First-principles data

| compound | symmetry | case | theory | remark | defect formation energy [eV] |
|---|---|---|---|---|---|
| Ti3WRu4 | R-3m, rhombohedral | neutral missing Ru atom (next to 7 Ti and 1 W), 32-atom cell, chemical potentials of the pure elements | optB88-vdW | doubtful: it includes the strain energy of another functional's geometry | 1.53 |
| MgSc5Pt4 | P4/mmm, tetragonal | neutral missing Sc atom (site 2 of 3), 40-atom cell, chemical potentials of the pure elements | PET-OMat-S (machine-learned potential) | doubtful: a label or description may not fit the structure that was computed | 1.71 |